Calculated properties

## Si2N2O with an amorphous structure, one Ne atom, at one cell's lowest site, centred 2.56 Å from the nearest atom of the undisturbed glass, closest contact Ne to O 2.62 Å
r²SCAN+rVV10 results
remark: not checked against measurements; a learned potential made the glass
E(host + dissolved gas) − E(host) − E(free gas): -0.05 eV
zero-point vibrational energy (ZPVE) correction to the solution energy: 0.02 eV

## an extra In atom in amorphous TiN, relaxed from the largest voids, mean over sites
r2SCAN meta-GGA results
remark: not checked against measurements; a learned potential made the glass; the glass settled further at some sites
incorporation energy with respect to bulk In: 1.30 eV

## ZrB2 (space group P6/mmm, No. 191), Co atom occupying a Zr lattice site, rich limits set by the pure elements or spontaneous vacancies, ignoring other compounds
optB86b-vdW on r²SCAN geometries results
remark: not checked against measurements; may not be converged with the cell's size
E_sol(Co), Zr-rich, μ_Co = E_bulk(Co): 4.73 eV
E_sol(Co), B-rich, μ_Co = E_bulk(Co): 1.58 eV

## WSi2 (space group I4/mmm, No. 139), Ru atom occupying a Si lattice site
r2SCAN meta-GGA results
remark: not checked against measurements; may not be converged with the cell's size
heat of solution of ruthenium (references: bulk Ru and bulk Si): 3.20 eV

## Pd2Si (space group P-62m), interstitial F, most stable site, F next to 1 Si, F taken from F2 gas
r2SCAN meta-GGA results
remark: not checked against measurements
solution energy without ZPE correction: -1.31 eV
zero-point-corrected energy of solution ΔE_sol: -1.29 eV

## hydrogenated amorphous SiCN with 39 atomic percent hydrogen (simulated as Si36N22C28H54), one HF molecule, at one cell's lowest site, centred 2.23 Å from the nearest atom of the undisturbed glass, closest contact H to N 1.54 Å
r²SCAN+rVV10 results
remark: not checked against measurements; the glass is a bond-switching model; for the intact gas, which may also react with the glass
E(host + dissolved gas) − E(host) − E(free gas): -0.86 eV
zero-point vibrational energy (ZPVE) correction to the solution energy: 0.05 eV

## excess Cu atom in non-crystalline Nb2O5, charge +2, Fermi level at mid-gap, mean over cells' lowest sites
r2SCAN meta-GGA results
remark: not checked against measurements; a learned potential made the glass; the glass settled further in some cells
incorporation energy with respect to bulk Cu: -0.68 eV
solution energy relative to a free Cu atom: -4.58 eV

## organosilicate glass (SiCOH) with 25% of its bridges as Si-CH2-Si (Si32C16O48H32 model), one triplet O2 molecule, at one cell's lowest site, centred 2.69 Å from the nearest atom of the undisturbed glass, closest contact O to H 2.76 Å
PBE0-D3(BJ) on r²SCAN+rVV10 geometries results
remark: not checked against measurements; the glass is a bond-switching model; the search can miss sites where the gas takes an electron or reacts
E(host + dissolved gas) − E(host) − E(free gas): -0.19 eV